{"formula": "polar orthorhombic (Pca21) Hf0.5Zr0.5O2 with Sn on 6.25% of the cation sites", "case": "(111) film at +2% biaxial strain, one quasi-random Hf15Zr15Sn2O64 cell, uniform polarization reversal with oxygen crossing the cation planes, through Pbcm", "xc": "DFT (PBEsol)", "remark": "the same calculation in r2SCAN+rVV10 missed its lab check; real films switch at far lower fields", "intrinsic E_c from the steepest slope of the path (forward) [MV/cm]": 15.7, "homogeneous-switching coercive field from the path's steepest slope, backward [MV/cm]": 16.5}
{"formula": "Mg-Ta co-doped wurtzite GaN with 8.33% Mg and 4.17% Ta on the cation sites", "case": "stress-free, one quasi-random Ga42Mg4Ta2N48 cell, uniform polarization reversal through the layered hexagonal structure", "xc": "DFT (PBEsol)", "remark": "the same calculation in r2SCAN+rVV10 missed its lab check; real films switch at far lower fields", "intrinsic E_c from the steepest slope of the path (forward) [MV/cm]": 32.5, "homogeneous-switching coercive field from the path's steepest slope, backward [MV/cm]": 33.5}
{"formula": "Ca-Ti co-doped wurtzite AlN with 8.33% Ca and 8.33% Ti on the cation sites", "case": "(0001) film at +3% biaxial strain, one quasi-random Al40Ca4Ti4N48 cell, uniform polarization reversal through the layered hexagonal structure", "xc": "r2SCAN+rVV10", "remark": "this method missed its lab check; real films switch at far lower fields", "intrinsic E_c from the steepest slope of the path (forward) [MV/cm]": 19.1, "homogeneous-switching coercive field from the path's steepest slope, backward [MV/cm]": 17.7}
{"formula": "polar orthorhombic (Pca21) ZrO2 with Ce on 12.5% of the cation sites", "case": "(111) film at +2% biaxial strain, one quasi-random Zr28Ce4O64 cell, uniform polarization reversal through the tetragonal structure", "xc": "DFT (PBEsol)", "remark": "the same calculation in r2SCAN+rVV10 missed its lab check; probably an upper bound; real films switch at far lower fields", "intrinsic E_c from the steepest slope of the path (forward) [MV/cm]": 4.7, "homogeneous-switching coercive field from the path's steepest slope, backward [MV/cm]": 4.5}
{"formula": "vacancy-compensated Zn-doped Pca2₁ Hf0.5Zr0.5O2, Zn on 3.12% of cation sites and vacancies on 1.56% of O sites", "case": "(001) film at 0% biaxial strain, one quasi-random Zr16Hf15ZnO63 cell, uniform polarization reversal through the tetragonal structure", "xc": "DFT (PBEsol)", "remark": "the same calculation in r2SCAN+rVV10 missed its lab check; real films switch at far lower fields", "intrinsic E_c from the steepest slope of the path (forward) [MV/cm]": 10.5, "homogeneous-switching coercive field from the path's steepest slope, backward [MV/cm]": 9.9}
{"formula": "Al,Ti-codoped polar orthorhombic (Pca2_1) Hf0.5Zr0.5O2 with Al on 6.25% and Ti on 3.12% of the cation sites and compensating vacancies on 1.56% of the O sites", "case": "stress-free, one quasi-random Zr15Hf14Al2TiO63 cell, uniform polarization reversal with oxygen crossing the cation planes, through Pbcm", "xc": "r2SCAN+rVV10", "remark": "this method missed its lab check; real films switch at far lower fields", "intrinsic E_c from the steepest slope of the path (forward) [MV/cm]": 15.9, "homogeneous-switching coercive field from the path's steepest slope, backward [MV/cm]": 15.0}
{"formula": "vacancy-compensated Gd-doped Pca2₁ HfO2, Gd on 6.25% of cation sites and vacancies on 1.56% of O sites", "case": "(001) film at -3% biaxial strain, one quasi-random Hf30Gd2O63 cell, uniform polarization reversal through the tetragonal structure", "xc": "DFT-LDA", "remark": "the same calculation in r2SCAN+rVV10 missed its lab check; real films switch at far lower fields", "intrinsic E_c from the steepest slope of the path (forward) [MV/cm]": 13.6, "homogeneous-switching coercive field from the path's steepest slope, backward [MV/cm]": 9.9}
{"formula": "hexagonal wurtzite Zn0.67Mg0.33O with 4.17% anion-site S doping", "case": "stress-free, one quasi-random Zn32Mg16O46S2 cell, uniform polarization reversal through the layered hexagonal structure", "xc": "r2SCAN+rVV10", "remark": "this method missed its lab check; real films switch at far lower fields", "intrinsic E_c from the steepest slope of the path (forward) [MV/cm]": 12.2, "homogeneous-switching coercive field from the path's steepest slope, backward [MV/cm]": 11.4}
{"formula": "polar orthorhombic ZrO2 doped with 3.12% Ca (cation-site basis) with both compensating (1.56%) and uncompensated (3.12%) vacancies on the O sites", "case": "stress-free, one quasi-random Zr31CaO61 cell, uniform polarization reversal with oxygen crossing the cation planes, through Pbcm", "xc": "r2SCAN+rVV10", "remark": "this method missed its lab check; real films switch at far lower fields", "intrinsic E_c from the steepest slope of the path (forward) [MV/cm]": 13.2, "homogeneous-switching coercive field from the path's steepest slope, backward [MV/cm]": 12.5}
{"formula": "vacancy-compensated Be-doped Pca2₁ HfO2, Be on 3.12% of cation sites and vacancies on 1.56% of O sites", "case": "(111) film at +2% biaxial strain, one quasi-random Hf31BeO63 cell, uniform polarization reversal with oxygen crossing the cation planes, through Pbcm", "xc": "DFT (PBEsol)", "remark": "the same calculation in r2SCAN+rVV10 missed its lab check; real films switch at far lower fields", "intrinsic E_c from the steepest slope of the path (forward) [MV/cm]": 19.7, "homogeneous-switching coercive field from the path's steepest slope, backward [MV/cm]": 18.4}
{"formula": "polar orthorhombic (Pca21) ZrO2 with Al on 3.12% of the cation sites and Cl on 1.56% of the anion sites", "case": "stress-free, one quasi-random Zr31AlO63Cl cell, uniform polarization reversal with oxygen crossing the cation planes, through Pbcm", "xc": "DFT (r2SCAN)", "remark": "the same calculation in r2SCAN+rVV10 missed its lab check; real films switch at far lower fields", "intrinsic E_c from the steepest slope of the path (forward) [MV/cm]": 14.5, "homogeneous-switching coercive field from the path's steepest slope, backward [MV/cm]": 14.4}
{"formula": "Li-Hf co-doped wurtzite GaN with 12.5% Li and 25% Hf on the cation sites", "case": "stress-free, one quasi-random Ga30Hf12Li6N48 cell, uniform polarization reversal through the layered hexagonal structure", "xc": "DFT-LDA", "remark": "the same calculation in r2SCAN+rVV10 missed its lab check; real films switch at far lower fields", "intrinsic E_c from the steepest slope of the path (forward) [MV/cm]": 12.8, "homogeneous-switching coercive field from the path's steepest slope, backward [MV/cm]": 13.5}
{"formula": "vacancy-compensated Sr-doped Pca2₁ Hf0.5Zr0.5O2, Sr on 3.12% of cation sites and vacancies on 1.56% of O sites", "case": "(111) film at 0% biaxial strain, one quasi-random Zr16Hf15SrO63 cell, uniform polarization reversal with oxygen crossing the cation planes, through Pbcm", "xc": "DFT (r2SCAN)", "remark": "the same calculation in r2SCAN+rVV10 missed its lab check; real films switch at far lower fields", "intrinsic E_c from the steepest slope of the path (forward) [MV/cm]": 18.3, "homogeneous-switching coercive field from the path's steepest slope, backward [MV/cm]": 17.2}
{"formula": "Ca-Zr co-doped wurtzite AlN with 16.7% Ca and 16.7% Zr on the cation sites", "case": "(0001) film at -2% biaxial strain, one quasi-random Al32Ca8Zr8N48 cell, uniform polarization reversal through the layered hexagonal structure", "xc": "DFT (PBEsol)", "remark": "the same calculation in r2SCAN+rVV10 missed its lab check; real films switch at far lower fields", "intrinsic E_c from the steepest slope of the path (forward) [MV/cm]": 32.8, "homogeneous-switching coercive field from the path's steepest slope, backward [MV/cm]": 33.4}
{"formula": "polar o-ZrO2 co-doped on the cation sublattice with Sr (6.25%) and Ta (12.5%)", "case": "stress-free, one quasi-random Zr26Ta4Sr2O64 cell, uniform polarization reversal with oxygen crossing the cation planes, through Pbcm", "xc": "r2SCAN+rVV10", "remark": "this method missed its lab check; real films switch at far lower fields", "intrinsic E_c from the steepest slope of the path (forward) [MV/cm]": 12.7, "homogeneous-switching coercive field from the path's steepest slope, backward [MV/cm]": 13.5}
{"formula": "wurtzite AlN doped with 8.33% Fe on the cation sites", "case": "stress-free, one quasi-random Al44Fe4N48 cell, uniform polarization reversal through the layered hexagonal structure", "xc": "DFT (r2SCAN)", "remark": "the same calculation in r2SCAN+rVV10 missed its lab check; an electronic state is unsure; real films switch at far lower fields", "intrinsic E_c from the steepest slope of the path (forward) [MV/cm]": 31.2, "homogeneous-switching coercive field from the path's steepest slope, backward [MV/cm]": 31.2}
{"formula": "polar o-Hf0.5Zr0.5O2 co-doped on the cation sublattice with Mg (3.12%) and Ta (6.25%)", "case": "stress-free, one quasi-random Zr15Hf14Ta2MgO64 cell, uniform polarization reversal through the tetragonal structure", "xc": "r2SCAN+rVV10", "remark": "this method missed its lab check; real films switch at far lower fields", "intrinsic E_c from the steepest slope of the path (forward) [MV/cm]": 12.7, "homogeneous-switching coercive field from the path's steepest slope, backward [MV/cm]": 13.9}
{"formula": "polar o-HfO2 co-doped on the cation sublattice with Al (6.25%) and Mo (3.12%)", "case": "stress-free, one quasi-random Hf29Al2MoO64 cell, uniform polarization reversal with oxygen crossing the cation planes, through Pbcm", "xc": "DFT-LDA", "remark": "the same calculation in r2SCAN+rVV10 missed its lab check; real films switch at far lower fields", "intrinsic E_c from the steepest slope of the path (forward) [MV/cm]": 16.8, "homogeneous-switching coercive field from the path's steepest slope, backward [MV/cm]": 15.2}
{"formula": "vacancy-compensated Ca-doped Pca2₁ Hf0.25Zr0.75O2, Ca on 3.12% of cation sites and vacancies on 1.56% of O sites", "case": "stress-free, one quasi-random Zr24Hf7CaO63 cell, uniform polarization reversal with the polar and spacer layers swapping roles", "xc": "DFT (PBEsol)", "remark": "the same calculation in r2SCAN+rVV10 missed its lab check; real films switch at far lower fields", "intrinsic E_c from the steepest slope of the path (forward) [MV/cm]": 9.3, "homogeneous-switching coercive field from the path's steepest slope, backward [MV/cm]": 8.7}
{"formula": "wurtzite Zn0.67Mg0.33O with In on 4.17% of the cation sites and compensating vacancies on 2.08% of the cation sites", "case": "stress-free, one quasi-random Zn29Mg16In2O48 cell, uniform polarization reversal through the layered hexagonal structure", "xc": "DFT-LDA", "remark": "the same calculation in r2SCAN+rVV10 missed its lab check; real films switch at far lower fields", "intrinsic E_c from the steepest slope of the path (forward) [MV/cm]": 8.8, "homogeneous-switching coercive field from the path's steepest slope, backward [MV/cm]": 7.2}
{"formula": "polar o-Hf0.5Zr0.5O2 co-doped on the cation sublattice with Y (6.25%) and W (3.12%)", "case": "stress-free, one quasi-random Zr15Hf14Y2WO64 cell, uniform polarization reversal with oxygen crossing the cation planes, through Pbcm", "xc": "DFT (PBEsol)", "remark": "the same calculation in r2SCAN+rVV10 missed its lab check; real films switch at far lower fields", "intrinsic E_c from the steepest slope of the path (forward) [MV/cm]": 16.7, "homogeneous-switching coercive field from the path's steepest slope, backward [MV/cm]": 16.4}
{"formula": "wurtzite AlN with Ca on 16.7% of the cation sites and Si on 16.7% of the cation sites", "case": "(0001) film at +2% biaxial strain, one quasi-random Al32Ca8Si8N48 cell, uniform polarization reversal through the layered hexagonal structure", "xc": "DFT (r2SCAN)", "remark": "the same calculation in r2SCAN+rVV10 missed its lab check; real films switch at far lower fields", "intrinsic E_c from the steepest slope of the path (forward) [MV/cm]": 34.4, "homogeneous-switching coercive field from the path's steepest slope, backward [MV/cm]": 35.5}
{"formula": "wurtzite Al0.75Sc0.25N carrying Si on the cation sublattice at 2.08% site occupancy and C on the anion sublattice at 2.08% site occupancy", "case": "stress-free, one quasi-random Al35Sc12SiCN47 cell, uniform polarization reversal through the layered hexagonal structure", "xc": "DFT (r2SCAN)", "remark": "the same calculation in r2SCAN+rVV10 missed its lab check; real films switch at far lower fields", "intrinsic E_c from the steepest slope of the path (forward) [MV/cm]": 18.1, "homogeneous-switching coercive field from the path's steepest slope, backward [MV/cm]": 17.5}
{"formula": "polar o-HfO2 co-doped on the cation sublattice with Mg (3.12%) and W (3.12%)", "case": "stress-free, one quasi-random Hf30MgWO64 cell, uniform polarization reversal through the tetragonal structure", "xc": "r2SCAN+rVV10", "remark": "this method missed its lab check; the tetragonal structure is no minimum here, so the path may pass by others; real films switch at far lower fields", "intrinsic E_c from the steepest slope of the path (forward) [MV/cm]": 16.0, "homogeneous-switching coercive field from the path's steepest slope, backward [MV/cm]": 16.5}